orthorhombic Fe3 Re13 (space group Amm2, #38) (with the lattice vectors of Mn$_{13}$Fe$_3$) was studied in GGA-PBEsol, where its mean distance to the nearest neighbour equals 2.391 Å and its mean distance from the Re site to its 12 nearest neighbours equals 2.467 Å. monoclinic Cd3 Se4 Sn3 Te2 (space group C2/m, #12) was studied in GGA-PBEsol, where its calculated band gap equals 0.00 eV. Sr3MoSe6 (space group C2/m) was studied in PET-MAD-S 1.6 (machine-learned potential), where its lowest optical phonon at the zone centre (negative if imaginary) equals -37.34 cm⁻¹. Mg3ZnN2O (space group P4/mmm) was studied in r²SCAN, where its volume equals 11.1 Å³/atom.